Calculated properties

O-vacancy defect near the interface of an amorphous Al2O3 film on amorphous InGaZn4O7, at a depth of 3.8 Å in amorphous InGaZn4O7 from interface 2, with 1 Ga, 1 In and 1 Zn nearest neighbors by r2SCAN (remark: one site in one model; the glass itself may hold the carrier; the defect moves or rebonds away from this site; a nearby site is lower; a lower state of another sort isn't counted; not converged with the cell's size; a lower structure may be missing; the same calculation in HSE06 missed its lab check) → +2/0 trap level above the valence band edge of amorphous InGaZn4O7 0.77 eV
oxygen-vacancy–nitrogen complex near the interface of an amorphous HfO2 film on amorphous InGaZn4O7, 1.8 Å into the a-InGaZn4O7 from interface 1 by HISS (remark: one site in one model; a metastable level in HSE06; the glass itself may hold the carrier; the same calculation in HSE06 missed its lab check) → 0/-1 trap level above the valence band edge of amorphous InGaZn4O7 2.76 eV